Calculated properties

HSE06 run on Ba3Mg2Cu2As4 (space group P-3m1) finished: formation energy = -1.01 eV/atom
PET-MAD-S 1.6+D3(BJ) (machine-learned potential) run on Ba4Zn2AsP3 (space group Cm) finished: formation energy = -1.16 eV/atom
r2SCAN+D3(BJ) run on Ba2As2O7 (barium pyroarsenate) (space group Imma) finished: formation energy = -1.97 eV/atom
PBEsol run on Sc2TeSe (space group P-6m2) finished: formation energy = -1.43 eV/atom
LDA run on CaY2Al9 (space group R-3m) finished: formation energy = -0.36 eV/atom
MACE-MPA-0 (machine-learned potential) run on Zn2Hf2SO5 (space group P1) finished: formation energy = -2.48 eV/atom
BLYP run on double perovskite MgLa2GeO6 (remark: doubtful: it includes the strain energy of another functional's geometry) finished: formation energy = -2.87 eV/atom
HSE06 run on SrMgGe (space group Pnma) finished: formation energy = -0.59 eV/atom